Cs3Na3As2 [R-3m], Si substituting for As, 1 in 8 | RS-DDH (remark: doubtful: the cell's symmetry or starting geometry may have kept it from a lower structure) | computed HOMO-LUMO gap 0.475 eV
ordered Si₀.₅Sn₀.₅ [R3m, #160], tin-site antimony (Sb(Sn)) (site 2 of 5), 20% Sb | r2SCAN meta-GGA | computed HOMO-LUMO gap 0.000 eV
KH₃Cu₂Se₂O₁₀ [C2/m, #12] | PBEsol0 | computed HOMO-LUMO gap 4.543 eV | maximum spin magnetic moment on a single atom 0.788 μ_B
copper trifluoride [R-3c, #167] | HSE06 hybrid DFT | computed HOMO-LUMO gap 0.000 eV
SrPb₃Ti₄O₁₂ [Amm2, #38], lead-site antimony (Sb(Pb)) (site 1 of 3), 1 in 6 | HSE06 hybrid DFT | computed HOMO-LUMO gap 0.000 eV
In₆Ga₂As₇Sb [Cm, #8], neutral vacant arsenic site (Va(As)) (site 5 of 7), 48-atom cell | r2SCAN+D3(BJ) | computed HOMO-LUMO gap 0.000 eV
ordered Sn₀.₁₂₅Si₀.₈₇₅ [P2/m, #10], silicon-site arsenic (As(Si)) (site 5 of 7), 1 in 28 | AM05 | computed HOMO-LUMO gap 0.000 eV
ordered Sn₀.₁₂₅Ge₀.₁₂₅Si₀.₇₅ [Amm2, #38], neutral vacant germanium site (Va(Ge)), 64-atom cell | r2SCAN meta-GGA | computed HOMO-LUMO gap 0.000 eV
CdZn₇S₆Te₂ [P3m1, #156], tellurium-site iodine (I(Te)) (site 1 of 2), 16.7% I | HSE06 hybrid DFT | computed HOMO-LUMO gap 0.000 eV
CdO [R3m], In substituting for Cd (site 2 of 3), 1 in 21 | DFT-LDA | computed HOMO-LUMO gap 0.000 eV
La₅Y₃Sb₈ [R-3m, #166] | vdW-DF3-opt2 | computed HOMO-LUMO gap 0.000 eV
W₂MoSe₂Te₄ [P3m1, #156], neutral vacant tungsten site (Va(W)) (next to 6 Se), 36-atom cell | RS-DDH (remark: doubtful: the moment doesn't fit the electron count, so bands are partly filled on this k-mesh) | computed HOMO-LUMO gap 0.000 eV | net spin magnetic moment per cell 1.5 μ_B | maximum spin magnetic moment on a single atom 0.167 μ_B
NaCl-type stannous telluride, tin-site tungsten (W(Sn)), 1 in 16 | r2SCAN0 (remark: doubtful: the moment doesn't fit the electron count, so bands are partly filled on this k-mesh) | computed HOMO-LUMO gap 0.000 eV | net spin magnetic moment per cell 3.75 μ_B | maximum spin magnetic moment on a single atom 2.512 μ_B
HfZrSSe₃ [P3m1, #156], neutral oxygen in an interstitial position (Oᵢ), 48-atom cell | DFT-LDA | computed HOMO-LUMO gap 0.000 eV
In4Al3As4Sb3 [Cm] | r2SCAN meta-GGA | computed HOMO-LUMO gap 0.000 eV
Ti₄Pt₄Ge₃Si [R3m, #160], titanium-site vanadium (site 1 of 4), 1 in 12 | r2SCANh | computed HOMO-LUMO gap 0.866 eV | net spin magnetic moment per cell 1 μ_B | maximum spin magnetic moment on a single atom 1.493 μ_B
Ge3Si [R3m], In substituting for Ge (site 1 of 6), 1 in 24 | DFT (PBEsol) | computed HOMO-LUMO gap 0.000 eV
Ca₂Ga₂O₅ [Ima2, #46], gallium-site copper (Cu(Ga)) (6-fold site), 1 in 8 | LDA+U | computed HOMO-LUMO gap 0.977 eV
ordered CdS₀.₃₇₅Se₀.₆₂₅ [P3m1, #156], selenium-site bromine (Br(Se)) (site 2 of 5), 1 in 15 | HSE06 hybrid DFT | computed HOMO-LUMO gap 0.000 eV
Al₇N₂As₅ [Cm, #8], arsenic-site selenium (Se(As)) (site 3 of 3), 1 in 10 | vdW-DF-cx | computed HOMO-LUMO gap 0.000 eV
Ga₆Al₂NP₇ [Pm, #6], neutral vacant gallium site (Va(Ga)) (site 4 of 6), 32-atom cell | HSE06 hybrid DFT | computed HOMO-LUMO gap 0.000 eV | maximum spin magnetic moment on a single atom 0.695 μ_B
lanthanum sulfofluoride [P-6m2, #187], fluorine-site selenium (Se(F)), 1 in 18 | HSE06 hybrid DFT (remark: doubtful: the run may have ended in a false, metastable or unconverged electronic or spin state) | computed HOMO-LUMO gap 0.000 eV
tantalum dioxide fluoride [Imma, #74], tantalum-site titanium (Ti(Ta)), 1 in 8 | PBEsol0 (remark: doubtful: the cell isn't fully relaxed) | computed HOMO-LUMO gap 0.000 eV | net spin magnetic moment per cell 1 μ_B | maximum spin magnetic moment on a single atom 0.266 μ_B
Pb₂SnSe₃ [P2/m, #10], selenium-site iodine (I(Se)) (site 3 of 4), 1 in 12 | HSE06 hybrid DFT | computed HOMO-LUMO gap 0.000 eV
Ge₃P₄ [P-43m, #215], germanium-site indium (In(Ge)), 1 in 24 | DFT (PBEsol) | computed HOMO-LUMO gap 0.000 eV
atokite (Pd₃Sn), tin-site lutetium (Lu(Sn)), 25% Lu | HSE06 hybrid DFT | computed HOMO-LUMO gap 0.000 eV
Ag₃PtF₇ [Cm, #8], neutral vacant fluorine site (Va(F)) (site 2 of 5), 33-atom cell | DD-r2SCANH | computed HOMO-LUMO gap 2.767 eV | net spin magnetic moment per cell 1 μ_B | maximum spin magnetic moment on a single atom 0.488 μ_B
YO [R-3m] | HSEsol | computed HOMO-LUMO gap 0.036 eV
Sn₅Ge₂Si₅ [P1, #1], tin-site lead (Pb(Sn)) (site 1 of 5), 1 in 10 | r2SCAN meta-GGA | computed HOMO-LUMO gap 0.000 eV
Si₈C₇Ge [F-43m, #216], neutral vacant carbon site (Va(C)) (site 2 of 2), 64-atom cell | HSE06 hybrid DFT | computed HOMO-LUMO gap 0.000 eV
GaAl5N6 [P3m1], neutral N vacancy (site 6 of 6), 48-atom cell | HSE06 hybrid DFT | computed HOMO-LUMO gap 0.000 eV
Ca2CoTeO6 [P21/c], neutral O vacancy (site 1 of 3), 40-atom cell | DFT (PBEsol) | computed HOMO-LUMO gap 0.068 eV